Simulation summary

In the lab, undoped TiBaO3 (tetragonal, P4mm) shows a band gap of 3.3 eV. HSE gives Ba-site Rb in rhombohedral TiBaO3 (1/9 substitution) a computed widest DOS gap near the Fermi level E_F of 3.778 eV, a computed electronic gap between occupied and empty levels of 0.000 eV and a maximum local spin moment of 0.051 μ_B.